{"compound": "Mo₂GaLiO₈", "space_group": "P-1, triclinic", "experiment": "Mo2GaLiO8 (phase not stated): density = 4.13 g/cm³ (single crystal)", "method": "r2SCAN meta-GGA", "density ρ [g/cm^3]": 4.22, "energy above the lowest-energy combination of other phases [meV per atom]": -5, "cohesive energy Ec [eV atom⁻¹]": 5.36}
{"compound": "PbTl₂Sb₂O₅", "space_group": "Cm, monoclinic", "system": "non-spin-polarized", "method": "vdW-DF-cx", "density ρ [g/cm^3]": 7.33}
{"compound": "ordered Sr₀.₅Ca₀.₅SO₄", "space_group": "Amm2, orthorhombic", "method": "r2SCAN+rVV10", "density ρ [g/cm^3]": 3.30, "energy above the lowest-energy combination of other phases [meV per atom]": 24, "cohesive energy Ec [eV atom⁻¹]": 5.20}
{"compound": "CuNaTe", "space_group": "P6₃/mmc, hexagonal", "method": "r2SCAN+rVV10", "density ρ [g/cm^3]": 5.10, "cohesive energy Ec [eV atom⁻¹]": 3.16}
{"compound": "TiCrO₄", "space_group": "I4₁md, tetragonal", "method": "r2SCAN+U", "density ρ [g/cm^3]": 4.55, "energy above the lowest-energy combination of other phases [meV per atom]": 52, "DOS(EF) [per eV per atom]": 0.04}
{"compound": "KCsTe₃", "space_group": "Pmmm, orthorhombic", "method": "DFT (PBE)", "density ρ [g/cm^3]": 4.36, "cohesive energy Ec [eV atom⁻¹]": 2.49}
{"compound": "PbSiF6", "space_group": "Fm-3m", "method": "r2SCAN meta-GGA", "density ρ [g/cm^3]": 4.06, "cohesive energy Ec [eV atom⁻¹]": 4.70}
{"compound": "Os₉Ru", "space_group": "R3m, rhombohedral", "method": "r2SCAN meta-GGA", "density ρ [g/cm^3]": 21.52, "energy above the lowest-energy combination of other phases [meV per atom]": 33, "cohesive energy Ec [eV atom⁻¹]": 7.91, "DOS(EF) [per eV per atom]": 0.64}
{"compound": "Ba₂TlSbTe₄", "space_group": "C2/m, monoclinic", "method": "r2SCAN+rVV10", "density ρ [g/cm^3]": 6.06, "energy above the lowest-energy combination of other phases [meV per atom]": 98, "cohesive energy Ec [eV atom⁻¹]": 3.53}
{"compound": "silver(I) cyanide (AgCN)", "space_group": "R3m, rhombohedral", "experiment": "density = 3950 kg/m³ (298 K)", "method": "r2SCAN+rVV10", "density ρ [g/cm^3]": 4.43, "energy above the lowest-energy combination of other phases [meV per atom]": 507, "cohesive energy Ec [eV atom⁻¹]": 4.73}
{"compound": "ScSiB", "space_group": "Imma, orthorhombic", "method": "r2SCAN meta-GGA", "density ρ [g/cm^3]": 3.59, "energy above the lowest-energy combination of other phases [meV per atom]": 127, "cohesive energy Ec [eV atom⁻¹]": 5.58, "DOS(EF) [per eV per atom]": 0.16}
{"compound": "KHSO4", "space_group": "P21/m", "experiment": "KHSO4 (rhombic, Pbca): density = 2.322 g/cm³ (specific gravity)", "method": "r2SCAN+rVV10", "density ρ [g/cm^3]": 2.42, "cohesive energy Ec [eV atom⁻¹]": 4.23}